{"formula": "β-Mn-type Mo3Al2C(001) surface", "case": "5.1 Å film", "xc": "r2SCAN+SOC", "density of states within about 0.2 eV of the Fermi energy [states/eV per atom]": 0.724}
{"formula": "Zr3Pd2Al(110) surface", "sg": "P4/mmm", "case": "8.5 Å film", "xc": "DFT-r2SCAN", "WF [eV]": 3.84}
{"formula": "Hf3Zr2Se10", "case": "Sn substituting for Zr in a sheet, 1 in 4", "xc": "r2SCAN+D3(BJ)-ATM", "electron affinity (EA) [eV]": 5.50}
{"formula": "Ca3Au4Ge2(001) surface", "sg": "C2/m", "case": "15.9 Å film", "xc": "optB88-vdW", "remark": "doubtful: it includes the strain energy of another functional's geometry", "surface energy γ [J m-2]": 0.84}
{"formula": "Co2AuSe4", "sg": "I41/amd", "case": "neutral Co vacancy, 28-atom cell", "xc": "DFT-r2SCAN", "mean outward NN displacement Δr around the defect [Å]": 0.053, "maximum atomic displacement in the host lattice [Å]": 0.078}
{"formula": "YbAl2Si2(11-20) surface", "sg": "P-3m1", "case": "8.3 Å film", "xc": "DFT-r2SCAN", "remark": "doubtful", "density of states within about 0.2 eV of the Fermi energy [states/eV per atom]": 0.516}
{"formula": "AgInSe2", "sg": "R-3m", "case": "Bi substituting for Se, 12.5% Bi", "xc": "DFT (LDA)", "density of states within about 0.4 eV of the Fermi energy [states/eV per atom]": 0.347}
{"formula": "Rh2B", "case": "(001) film, about 8 Å thick, with Ru for the outermost Rh", "xc": "DFT-r2SCAN", "density of states within about 0.2 eV of the Fermi energy [states/eV per atom]": 1.115}
{"formula": "Au5In", "sg": "P2/m", "case": "neutral In-on-Au antisite (site 2 of 3), 36-atom cell", "xc": "DFT-r2SCAN", "mean outward NN displacement Δr around the defect [Å]": 0.015, "maximum atomic displacement in the host lattice [Å]": 0.138}
{"formula": "PtNiAgAl3(11-20) surface", "sg": "P3m1", "case": "4.3 Å film", "xc": "DFT-PBEsol", "WF [eV]": 4.57}
{"formula": "Cu2ZnO4", "sg": "R3m", "case": "neutral Cu vacancy (6-fold site), 28-atom cell", "xc": "DFT-r2SCAN", "mean outward NN displacement Δr around the defect [Å]": 0.152, "maximum atomic displacement in the host lattice [Å]": 0.261}
{"formula": "TiFe4Zn", "sg": "F-43m", "xc": "DFT-r2SCAN", "remark": "doubtful", "a-axis lattice constant [Å]": 6.761}